DFT results

Within transition-state theory on rev-vdW-DF2//r²SCAN+rVV10, the reaction NiCp2 → Ni(C5H5)* + C5H5* (NiCp2 = bis(cyclopentadienyl)nickel) on bare TiN(100) surface (1.16 nm² slab cell, gas phase at 10 Pa) (remark: this method missed its lab check on sticking probabilities; from a constrained structure, not a true saddle; with estimated vibrations) is found to have a log10(k<sub>rev</sub>/s⁻¹) at 250 °C of -2.2 and a log10 of the reaction probability per impingement at T = 250 °C of 0.0. Within transition-state theory on optB88-vdW//r²SCAN+rVV10, the reaction [C2H3O2]* + HfCp2Me2 → Me* + [C2H3O2]Hf(C5H5)2Me* (HfCp2Me2 = bis(cyclopentadienyl)dimethylhafnium) at a full inhibitor layer of acetic acid (bound by AcOH → C2H3O2* + ½ H2; 7.6 per nm²), less one molecule per cell, on bare Ru(0001) (1.57 nm² cell, gas at 10 Pa) (remark: not checked against measurements; a product has no bond to the surface, and might desorb; an unconfirmed saddle; with estimated vibrations) is found to have a log10(k<sub>rev</sub>/s⁻¹) at 250 °C of -12.4. The reaction O-H* + Cu(dmap)2 → O-Cu(dmap)* + Hdmap (Cu(dmap)2 = bis(1-dimethylamino-2-propoxo)copper) at a full inhibitor layer of (dimethylamino)trimethylsilane (bound by SiMe3(NMe2) + H* → SiC3H9* + C2H7N; 2.8 per nm²) on a-SiO<sub>2</sub> with a surface OH coverage of 4.1 per nm² (1.45 nm² periodic slab model) was studied in rev-vdW-DF2//r²SCAN+rVV10 (remark: not checked against measurements; one patch of a glass that a learned potential made; the slab has a lower form), where its E<sub>TS</sub> relative to the separated reactants equals 1.35 eV, its reaction energy to the adsorbed products, relative to the separated reactants equals 1.18 eV and its energy of the separated products relative to the separated reactants equals 1.35 eV. Within transition-state theory on optB88-vdW//r²SCAN+rVV10, the reaction [C6H6N]* + MoF6 → F* + [C6H6N]MoF5* at a full inhibitor layer of aniline (bound by aniline → C6H6N* + ½ H2; 2.7 per nm²) on clean W(110) (1.48 nm² slab cell, gas phase at 10 Pa) (remark: not checked against measurements; an unconfirmed saddle; with estimated vibrations) is found to have a log10 of the rate constant from the adsorbed state in s⁻¹ at 400 °C of 4.9. Within transition-state theory on r²SCAN+rVV10, the reaction Mo(CO)6 → MoC6O6* (in which its C bonds to the surface's O) on (001)-oriented monoclinic HfO<sub>2</sub> with an aminated surface of 3.8 NH<sub>2</sub> bridges and 3.8 OH bridges per nm² (1.06 nm² slab cell, gas phase at 10 Pa) (remark: this method missed its lab check on sticking probabilities; the slab has a lower form; with estimated vibrations) is found to have a log10(ν / s⁻¹) of the reaction out of the adsorbed state at 250 °C of 11.6 and a log10 of the rate constant from the adsorbed state in s⁻¹ at 250 °C of 6.7.